Computed values

compound, case, method, remark, result
otherwise adsorbate-free Si(001)(2×1), "band of the Si-Cl stretch of Cl bonded to Si (mixed with the motion of the slab's own bonds; one mode per cell) at the reacting site before the step Cl* + H* → HCl(g) (at neighbouring atoms of two dimers in one row (Si-Cl and Sn-H)), 2.4 nm² cell", r²SCAN+rVV10, "not checked against measurements; this method's intensities are noisy on Si and Ge, and weak ones by twofold or more", "infrared intensity (per cell, field normal to the surface) 28 km/mol"
free-standing wurtzite (P6_3mc) ZnO(10-10) slab with 6 cation layers, "in-plane lattice relaxed, with areas as cut, bare", r²SCAN+rVV10, the same calculation in HSE06 missed its lab check; the k-mesh can miss a band edge, "ionisation energy (from the bulk band edge, mean of both faces) 6.23 eV"
rutile TiO2 with 2 Al for Ti and 1 O vacancy in 24 formula units, "lowest arrangement found, stress-free, space group Cm, the ideal rutile cell's axes a ≤ b, single domain at 0 K and fixed strain", DFT (PBEsol), "the same calculation in r2SCAN+rVV10 missed its lab check; a very soft mode makes the permittivity uncertain along one axis; functionals disagree over twofold along one direction; functionals disagree on whether it's polar; the cell is polar, so this may be a frozen ferroelectric's response; undoped rutile TiO2 comes out much too soft", lowest principal static permittivity 159; middle principal static permittivity 185; highest principal static permittivity 1310
clean (-111)-oriented monoclinic ZrO2 surface, "C atom (bonded to 2 H, N and C, and to Zr of the surface) of intact adsorbed Hf(NEtMe)4, coverage 0.75 per nm²", PBEsol ΔSCF on r²SCAN+rVV10 geometries, not checked against measurements, "core-level C 1s binding-energy shift (relative to C bonded to 2 H, N and C in gaseous Hf(NEtMe)4) -0.16 eV"
InGaZnO4 in the amorphous state, "O atom (bonded to 2 In and 2 Zn; 3.02 Å from the defect) at an O vacancy holding two H (charge +2; as one H on metal and a hydroxyl; the missing O was bonded to 1 In, 1 Ga and 1 Zn; nearest metals Zn at 1.9 Å, Ga at 2.0 Å, In at 2.5 Å, Ga at 2.7 Å and Ga at 3.1 Å)", DFT (r2SCAN), "not checked against measurements; a learned potential made the glass; without the cell's charged background, about 0.2 eV higher per unit of positive charge; with the core hole its sign may differ", initial-state O 1s binding-energy shift (relative to its element's mean in the defect-free film) -0.30 eV; initial-state O 1s binding-energy shift (relative to the same atom without the defect) 0.13 eV
gaseous Sc(OMe)3, -, PBE0-D3(BJ), -, dipole moment 0.01 D; HOMO energy -7.20 eV; theoretical HOMO-LUMO gap 5.87 eV; zero-point energy 324.3 kJ/mol; standard entropy at 298 K 473 J/(mol K); harmonic wavenumber of the strongest infrared band 1214 cm-1
one Cl atom filling a monovacancy 3.7 Å beneath the Rh(100) surface, -, rev-vdW-DF2, this method missed its lab check on pure metals, "substitution energy (Cl taken from gaseous HCl minus ½ H2, Rh returned to solid Rh) 3.37 eV"
amorphous indium gallium oxide (In:Ga = 1:1 in atomic ratio) with interstitial hydrogen, "180-atom sample no. 5, Fermi level at the conduction band minimum, against ½H2", HSE06 (relaxed in HSE06), a learned potential made the glass; not checked against measurements; includes a lasting rearrangement of the glass, "formation energy at the most stable site (charge -1, as a hydroxyl beside two trapped electrons) 0.16 eV"
tetragonal (P42/nmc) HfO2 with Ba on 3.12% of the cation sites and compensating vacancies on 1.56% of the O sites, "clamped to the polar phase's (001) plane at -2% biaxial strain, in its own lowest orientation, one quasi-random Hf31BaO63 cell", DFT (r2SCAN), "the same calculation in r2SCAN+rVV10 missed its lab check; the tetragonal cell is distorted, and is tetragonal only on average", energy relative to the polar Pca21 film 61.1 meV per formula unit
H3PO4-assisted hydrolysis of the Si–O bond in the SiO2 cluster model SiF3-OSi(OH)3 in aqueous solution, "3 further explicit waters, etchant at 1 mol/L, associative path", LC-ωPBE-D3(BJ)/SMD//B3LYP-D4, "this method missed its lab check; in ωB97M-V/SMD it lies below a neighboring minimum, so is no barrier from that side", "Gibbs energy of the third transition state relative to the separated reactants (2 H transfers, 25 °C) 14.7 kJ/mol"
clean beta-phase Ga2O3(010) substrate after O3 adsorption, "coverage 0.73 per nm², intact", r²SCAN+rVV10, "the program warned about an electronic state; the gap nearly closes, so it's sensitive to the cell and method; the surface is metastable, as it has a lower form", adsorption energy (negative if bound) -2.06 eV
gaseous ZnHI, name: hydridoiodozinc, CCSD(T)//ωB97X-D3(BJ), not checked against measurements, vertical ionization energy 9.69 eV; adiabatic ionization energy 9.55 eV; adiabatic electron affinity 0.45 eV
dissociative ionization of gaseous SiF2Br into SiF2 + Br⁺ + 2 e⁻ by electron impact, -, r²SCAN-D4//ωB97X-D3(BJ), not checked against measurements, thermochemical threshold energy at 0 K 14.13 eV
surface reaction cyclo[C(CH2CH3)CH2CH2CH2CH2]* → cyclo[C(CH2CH3)CH2CH2CH2CH]* + H* over the Al-terminated (100) plane of RuAl, -, r²SCAN+rVV10//rev-vdW-DF2, not checked against measurements, reaction energy (each species adsorbed separately) 0.45 eV
amorphous In-Zn-O with In:Zn = 1:2, "In atom (bonded to 5 O at 2.05 to 2.21 Å), defect-free, quenched sample 1", r²SCAN with semicore states, "such values missed their lab check, which had only other elements; a learned potential made the glass", quadrupole coupling C_Q of ¹¹⁵In -211 MHz
low-cristobalite SiO2 (101) facet terminated by single silanols at 4.9/nm², "C atom (in C6H17HfN2O; bonded to 3 H and C; one of 2 alike) of the adsorbed product of the step O-Hf(NEtMe)3* + H2O → O-Hf(NEtMe)2(OH)* + HNEtMe (earlier: Hf(NEtMe)4 binds at O-H and loses NEtMe as HNEtMe), coverage 0.61 per nm²", r²SCAN ΔSCF on r²SCAN+rVV10 geometries, "its lab check passed, but had no case like this; the product may have lower forms", "core-level C 1s binding energy (from the vacuum level of the adsorbate-free surface, calibrated to one measured line) 289.69 eV"
step in which adsorbed WOF4 and adsorbed Al react to give adsorbed WOF3 and adsorbed AlF on W(110), -, optB88-vdW//rev-vdW-DF2, this method puts whole depositions too far uphill, reaction energy (each species adsorbed separately) -1.57 eV
"aqueous conversion of [In(C2H3O2)(H2O)5]²⁺ (octahedral, singlet, ligand bound by 1 carboxyl O) to [In(C2H3O2)(H2O)5]²⁺ (pentagonal bipyramidal, singlet, ligand bound by 2 carboxyl O)", "ligand, in any protonation state: acetate", PBE0-D3(BJ)/SMD//B3LYP-D4 with no outer waters, not checked against measurements, standard Gibbs energy change at 25 °C 7.6 kJ/mol
the gas-phase dissociation MoO2(OMe)2 → MoO2(OMe) + OCH3, -, ωB97M-V//ωB97X-D3(BJ), not checked against measurements, bond dissociation energy at 0 K 4.02 eV
reaction Ru(Me-amd)2(CO)2* → Ru(CH3NC(CH3)NCH2)(Me-amd)(CO)2* + H* on Ru(0001), "Me-amd: N,N'-dimethylacetamidinate", rev-vdW-DF2, -, C-H distance in the transition state (breaking bond) 1.51 Å; magnitude of the transition state's imaginary frequency (rigid slab) 981 cm-1; net Bader charge on the adsorbate in the transition state -0.98 e; zero-point correction to the forward barrier -0.17 eV
bare Mo(110) surface, "reaction [C4H7O]* + Hf(NMe2)4 → NMe2* + [C4H7O]Hf(NMe2)3* (Hf(NMe2)4 = tetrakis(dimethylamido)hafnium) at a full inhibitor layer of butanal (bound by butanal → C4H7O* + ½ H2; 5.9 per nm²), 1.54 nm² cell, gas at 10 Pa", transition-state theory on optB88-vdW//r²SCAN+rVV10, "not checked against measurements; from a constrained structure, not a true saddle; the final products' energy is unknown; with estimated vibrations", "log10 of the net rate per site in s⁻¹, ignoring competing reactions (150 °C) -62.7; log10 of the net rate per site in s⁻¹, ignoring competing reactions (250 °C) -51.9; log10 of the net rate per site in s⁻¹, ignoring competing reactions (350 °C) -44.5"
Al2O3, "recoil event initiated on the aluminum sublattice, corundum structure, bonded to 6 O, 190-atom cell at 0 K, kicked along [1 -0.12 -0.88 -0.05], 38° from pointing at a bonded neighbour, on a line that passes 0.8 Å from the Al atom 2.7 Å ahead", r²SCAN molecular dynamics, -, farthest excursion of the struck atom (after a recoil of 11.9 eV) 1.22 Å; farthest excursion of the struck atom (after a recoil of 14.3 eV) 1.35 Å; farthest excursion of the struck atom (after a recoil of 17.2 eV) 1.46 Å; farthest excursion of the struck atom (after a recoil of 20.6 eV) 1.55 Å; farthest excursion of the struck atom (after a recoil of 24.8 eV) 1.65 Å; farthest excursion of the struck atom (after a recoil of 29.7 eV) 1.76 Å
gas-phase dissociation WCp(CO)(NO)⁻ → WCp(CO) + NO⁻, -, ωB97M-V//ωB97X-D3(BJ), not checked against measurements; the double hybrid and the other functionals disagree; a ground state's spin is unsure, dissociation energy at 0 K 5.11 eV
the gas-phase ligand exchange MoH2Cp2 + AlH3 → MoH3Cp + AlH2Cp, -, transition-state theory with Eckart tunneling on ωB97M-V//ωB97X-D3(BJ), "not checked against measurements; in ωB97M-V at 300 °C it's limited by the products' separation, so only an upper bound; needs a change of spin, so may be far slower", "log10 of the rate constant in cm³ molecule⁻¹ s⁻¹ (100 °C, triplet path, high-pressure limit) -37.9; log10 of the rate constant in cm³ molecule⁻¹ s⁻¹ (200 °C, triplet path, high-pressure limit) -30.9; log10 of the rate constant in cm³ molecule⁻¹ s⁻¹ (300 °C, triplet path, high-pressure limit) -26.3; log10 of the rate constant in cm³ molecule⁻¹ s⁻¹ (400 °C, triplet path, high-pressure limit) -23.0"
Si substituting for P in free-standing puckered monolayer black phosphorus, -, hybrid DFT (HSE06), depends on the cell's size; such values missed their lab check, transition level above valence band (+1/0) -0.24 eV; transition level below conduction band (+1/0) 1.84 eV; transition level relative to the vacuum level (+1/0) -5.70 eV
S_Si at the (112)[1-10] STGB in C11b MoSi2, 4.89 solute atoms per nm², LAK + Landauer transport, "the same calculation in r2SCAN missed its lab check on pure metals' clean boundaries; may not be converged; sensitive to the cell, as the crystal has few channels", specific resistance added to the clean boundary's -2.3 fΩ m²; specific resistance 14.1 fΩ m²; mean electron reflection probability 62.1 %; Landauer conductance per area 0.04413 ×10¹⁵ S/m²
the gas-phase reaction Si(CH3)3(OCH3) + B(OH)(OSiH3)2 → Si(CH3)3(OB(OSiH3)2) + CH3OH, second reactant: a molecular model of boron's hydroxyl; surface modeled: silica, transition-state theory with Eckart tunneling on PBE0-D3(BJ)//ωB97X-D3(BJ), not checked against measurements, "log10 of the rate constant in cm³ molecule⁻¹ s⁻¹ (100 °C, high-pressure limit) -31.5; log10 of the rate constant in cm³ molecule⁻¹ s⁻¹ (200 °C, high-pressure limit) -28.3; log10 of the rate constant in cm³ molecule⁻¹ s⁻¹ (300 °C, high-pressure limit) -26.3; log10 of the rate constant in cm³ molecule⁻¹ s⁻¹ (400 °C, high-pressure limit) -24.8"
bare AlN(10-10), "etch step HCl(g) → Cl (on 1 Al) + H (on 1 N) (HCl splitting its H-Cl bond, starting over Al and N), 0.93 nm² cell", HSE06-D3(BJ)//r²SCAN+rVV10, not checked against measurements, "reaction energy (from the separated reactants to the product) -3.33 eV; energy of the same dissociation (from the separated reactants to its lowest product found, which may be bonded otherwise than in the equation) -3.56 eV"
gas-phase reaction Li(thd) → Li + thd, "thd: 2,2,6,6-tetramethyl-3,5-heptanedionato", a collision-limit estimate on CCSD(T)//PBE0-D3(BJ), not checked against measurements, log10 of an upper bound on the high-pressure rate constant in s⁻¹ (200 °C) -35.9; log10 of an upper bound on the high-pressure rate constant in s⁻¹ (300 °C) -26.5; log10 of an upper bound on the high-pressure rate constant in s⁻¹ (400 °C) -19.8
zincblende BAs, "ruthenium-for-boron substitution (Ru_B), charge +1", DFT (r2SCAN), -, distance from Ru to As (the 4 nearest As) 2.29 Å; stretching force constant between Ru and As (the 4 nearest As) 15.3 eV/Å²
polar o-Hf0.5Zr0.5O2 with 6.25% of the cations replaced by Ce, "(001) film at +1% biaxial strain, one quasi-random Hf15Zr15Ce2O64 cell", r²SCAN+rVV10, not checked against measurements, lattice constant a 5.323 Å; lattice constant b 5.117 Å; lattice constant c 5.060 Å
gas-phase reaction Rh(thd)(cod) → Rh(thd) + cod, "cod: 1,5-cyclooctadiene, thd: 2,2,6,6-tetramethyl-3,5-heptanedionato", r²SCAN-D4//PBE0-D3(BJ), not checked against measurements; the functionals disagree widely; a ground state's spin is unsure; the program warned about an electronic state, bond dissociation enthalpy at 298 K 400.2 kJ/mol